* β-Si₃N₄(0001) terminated with 6.0 NH₂ and 6.0 NH groups per nm², reaction N-H* + HfBr4 → N-HfBr3* + HBr (first ligand exchange), 1.50 nm² slab cell: ωB97M-V//r²SCAN+rVV10 (remark: not checked against measurements) E_rxn (separated products vs. separated reactants) -0.31 eV, E_rxn at the most stable site found (separated products vs. separated reactants) -1.03 eV, energy of reaction from isolated reactants to adsorbed products, before any product desorbs -0.86 eV, E_des (product) 0.55 eV
* amorphous SiO2 with 4.1 OH per nm², reaction O-H* + HfI4 → O-HfI3* + HI, 1.45 nm² cell: optB88-vdW//r²SCAN+rVV10 (remark: not checked against measurements; one patch of a glass that a learned potential made; the slab has a lower form) reaction energy to the adsorbed products, relative to the separated reactants -1.01 eV, reaction energy including product desorption, relative to the separated reactants -0.64 eV, byproduct desorption energy, E_des 0.37 eV
* decomposition of adsorbed CCHCHCHCC to adsorbed CCHCHCHC and adsorbed atomic carbon on the Rh(211) surface: optB88-vdW//rev-vdW-DF2 (remark: not checked against measurements) reaction energy E_rxn, non-interacting separate adsorbates -0.59 eV
* bare (0001) face of ruthenium, reaction HfCp2Me2 → C12H15Hf* + H* (by C-H scission; HfCp2Me2 = bis(cyclopentadienyl)dimethylhafnium), lateral cell area: 1.01 nm²: optB88-vdW//r²SCAN+rVV10 (remark: not checked against measurements) reaction energy to the adsorbed products, relative to the separated reactants -1.79 eV
* a-InGaZnO₄ slab with 6.9 surface OH per nm², reaction O-H* + Hf(NMe2)4 → O-Hf(NMe2)3* + HNMe2 (Hf(NMe2)4 = tetrakis(dimethylamido)hafnium) at a full inhibitor layer of aniline (bound by aniline + OH* → C6H6N* + H2O; 4.3 per nm²), lateral cell area: 1.16 nm²: HSE06-D3(BJ)//r²SCAN+rVV10 (remark: not checked against measurements; its electronic state is in doubt; may be too low, as electrons probably enter the slab's coarsely sampled conduction band; one patch of a glass that a learned potential made; the slab has a lower form) reaction energy to the adsorbed products, relative to the separated reactants 2.50 eV, reaction energy including product desorption, relative to the separated reactants 1.60 eV
* Pt(111) with 0.9×10¹⁴ Cl/cm² on its terrace, etch step *PtCl + *Cl → PtCl2(g) (the Pt is an adatom, and takes Cl from the terrace), lateral cell area of 1.07 nm²: rev-vdW-DF2//r²SCAN+rVV10 (remark: not checked against measurements; its electronic state is in doubt) reaction energy with the products still adsorbed 0.08 eV, energy change to the adsorbed product in its lowest-energy binding mode found -0.19 eV
* the reaction Al(C2H5)* → Al* + C2H5* on Al-terminated θ-CuAl2(001): r²SCAN+rVV10//rev-vdW-DF2 (remark: this method puts whole depositions too far uphill) reaction energy E_rxn, non-interacting separate adsorbates -0.08 eV
* surface dissociation step (CH₃)₂NNH₂* + * → CH₃N(CH₃)NH* + H* on N/Ti-terminated TiN(100): optB88-vdW//rev-vdW-DF2 (remark: not checked against measurements) reaction energy E_rxn, non-interacting separate adsorbates 0.17 eV
* surface reaction HCN(ads) → CH(ads) + N(ads) on the Mo/N termination of β-Mo₂N(001): r²SCAN+rVV10//rev-vdW-DF2 (remark: not checked against measurements) reaction energy E_rxn, non-interacting separate adsorbates -0.91 eV
* SiHF₃(ads) → SiHF₂(ads) + F(ads) on Si-terminated tetragonal MoSi₂(112): rev-vdW-DF2 (remark: not checked against measurements) reaction energy E_rxn, non-interacting separate adsorbates -0.80 eV
* surface reaction Al(C₂H₅)₃Cl* + RhCl₂* ⟶ Al(C₂H₅)₂Cl* + Rh(C₂H₅)Cl₂* on the Al/Rh-terminated RhAl(110) slab: r²SCAN+rVV10//rev-vdW-DF2 (remark: this method puts whole depositions too far uphill) reaction energy E_rxn, non-interacting separate adsorbates -0.80 eV
* Mo(CH₂CHCHCH₂)₂* + O* -> Mo(CH₂CHCHCH₂)(CH₂CHCCH₂)* + OH* on Mo (110): RPBE//rev-vdW-DF2 (remark: this method puts whole depositions too far uphill) reaction energy E_rxn, non-interacting separate adsorbates 0.88 eV
* (110) face of silicon in which every outermost atom carries one hydrogen atom, reaction Si-H* + BCl3 → Si-BCl2* + HCl, lateral cell area: 1.25 nm²: optB88-vdW//r²SCAN+rVV10 (remark: not checked against measurements) reaction energy to the adsorbed products, relative to the separated reactants 0.55 eV, reaction energy including product desorption, relative to the separated reactants 0.75 eV, byproduct desorption energy, E_des 0.20 eV
* bare Si₀.₅Ge₀.₅(100) in the p(2×2) buckled-dimer reconstruction, reaction PCl3 → PCl2* + Cl*, lateral cell area: 1.22 nm²: rev-vdW-DF2//r²SCAN+rVV10 (remark: not checked against measurements; one random arrangement of the alloy) reaction energy to the adsorbed products, relative to the separated reactants -2.51 eV
* hydrogenated amorphous silicon carbonitride (SiCN:H) with 21% H (modelled as Si46N32C26H28), reaction Si-C + NH3 → Si-NH2 + H-C of one molecule with one Si-C bond, mean over 3 typical bonds: r²SCAN+rVV10 (remark: this method missed its lab check on reaction energies; the glass is a bond-switching model; this glass's gap and easiest reactions may be those of defects; many such bonds gave no path) reaction energy relative to the gas-phase molecule and the pristine glass (negative = exothermic) 0.43 eV
* the reaction CH2NH2* → CH2NH* + H* on Hf/N-terminated HfN(100): RPBE//rev-vdW-DF2 (remark: not checked against measurements; the program warned about an electronic state) reaction energy E_rxn, non-interacting separate adsorbates -0.21 eV
* SiH₂CH₃(a) → CH₃(a) + SiH₂(a) at the Si-terminated NiSi₂(111) surface: optB88-vdW//rev-vdW-DF2 (remark: not checked against measurements) reaction energy E_rxn, non-interacting separate adsorbates 0.01 eV
* the reaction Al(Me-amd)Cl* → Al(Me-amd)* + Cl* on Al/Co-terminated CoAl(110), Me-amd: N,N'-dimethylacetamidinate: RPBE//rev-vdW-DF2 (remark: this method puts whole depositions too far uphill) reaction energy E_rxn, non-interacting separate adsorbates -0.14 eV
* decomposition of adsorbed CHCHCCCHCHC to adsorbed CCHCHC and adsorbed CHCHC on the Ir(211) surface: r²SCAN+rVV10//rev-vdW-DF2 (remark: not checked against measurements) reaction energy E_rxn, non-interacting separate adsorbates -0.88 eV
* bare (111) face of copper, reaction MeSH → CH3S* + H* (by C-H scission; MeSH = methanethiol), lateral cell area: 0.88 nm²: optB88-vdW//r²SCAN+rVV10 (remark: not checked against measurements) reaction energy to the adsorbed products, relative to the separated reactants 0.17 eV
* the reaction NH3* → NH2* + H* on Si-terminated PtSi(011) (axes b < a < c): RPBE//rev-vdW-DF2 (remark: not checked against measurements) reaction energy E_rxn, non-interacting separate adsorbates -0.65 eV
* SiH₃CH₃* → CH₃* + SiH₃* on the Si-terminated C49-TiSi₂(021) surface (a < c < b): optB88-vdW//rev-vdW-DF2 (remark: not checked against measurements) reaction energy E_rxn, non-interacting separate adsorbates -1.02 eV
* reaction Me-amd* → CH3CNCH3* + CH3N* on Al/Sc-terminated Al3Sc(111), Me-amd: N,N'-dimethylacetamidinate: r²SCAN+rVV10//rev-vdW-DF2 (remark: not checked against measurements) reaction energy E_rxn, non-interacting separate adsorbates -1.03 eV
* surface reaction IrH(PF₃)₄* → Ir(PF₃)₄* + H* on the Si-terminated IrSi(011) surface (axes b < a < c): r²SCAN+rVV10//rev-vdW-DF2 (remark: this method puts whole depositions too far uphill) reaction energy E_rxn, non-interacting separate adsorbates -0.73 eV
* Cu₂O(100) with 5.6 bridging OH/nm² (model of native copper oxide), reaction Ru(EtCp)(NC4H4) → C11H12NRu* + H* (by C-H scission; Ru(EtCp)(NC4H4) = (ethylcyclopentadienyl)(pyrrolyl)ruthenium), lateral cell area: 1.43 nm²: rev-vdW-DF2//r²SCAN+rVV10 (remark: not checked against measurements) reaction energy to the adsorbed products, relative to the separated reactants -0.30 eV
* Cl/Ge(001)-(2×1), reaction SiH3(g) + Cl* → SiH3Cl(g) (abstraction by a radical) at a surface Ge atom, 2.56 nm² slab cell: r²SCAN+rVV10 (remark: not checked against measurements) E_rxn (separated products vs. separated reactants) -1.04 eV, energy of reaction from isolated reactants to adsorbed products, before any product desorbs -1.32 eV, E_des (product) 0.28 eV
* reaction ScI3* + H* → ScI2* + HI* on Sc/Si-terminated ScSi(010) (axes c < a < b): RPBE//rev-vdW-DF2 (remark: this method puts whole depositions too far uphill) reaction energy E_rxn, non-interacting separate adsorbates 2.71 eV
* decomposition of adsorbed cyclo[CH₂CH₂CHCHCH] to adsorbed cyclopentadiene and adsorbed H on W(110): r²SCAN+rVV10//rev-vdW-DF2 (remark: not checked against measurements) reaction energy E_rxn, non-interacting separate adsorbates -0.71 eV
* surface dissociation step AlClI₂* + * → AlI₂* + Cl* on Al/Ni-terminated NiAl(110): RPBE//rev-vdW-DF2 (remark: this method puts whole depositions too far uphill; a pose with a barely broken bond is lower) reaction energy E_rxn, non-interacting separate adsorbates 0.29 eV
* splitting of chemisorbed SiHBr₂ into adsorbed SiBr₂ and a hydrogen adatom on Si-terminated Mo₃Si(110): RPBE//rev-vdW-DF2 (remark: not checked against measurements) reaction energy E_rxn, non-interacting separate adsorbates 0.11 eV
* a-HfO₂ slab with 6.7 surface OH per nm², reaction O-H* + HfCpCl3 → O-Hf(C5H5)Cl2* + HCl (HfCpCl3 = trichloro(cyclopentadienyl)hafnium) at a full inhibitor layer of bis(dimethylamino)dimethylsilane (bound by SiMe2(NMe2)2 + H* → SiC4H12N* + C2H7N; 1.7 per nm²), lateral cell area: 1.19 nm²: rev-vdW-DF2//r²SCAN+rVV10 (remark: not checked against measurements; one patch of a glass that a learned potential made) reaction energy including product desorption, relative to the separated reactants 1.02 eV
* hydroxylated wurtzite ZnO(0001), with 5.6 bridging OH per nm², etch step *Zn + *OH + HCl(g) → *Zn-Cl + H2O(g) (HCl turning OH into H2O), lateral cell area of 1.08 nm²: ωB97M-V//r²SCAN+rVV10 (remark: not checked against measurements; the polar slab has an unscreened field) reaction energy at infinite separation of both reactants and products -1.07 eV, reaction energy ΔE = E(separated products) − E(separated reactants), best site found -1.24 eV, energy of reaction from the isolated reactants to the adsorbed products, without desorption -2.08 eV, reaction energy of the product desorption step 1.02 eV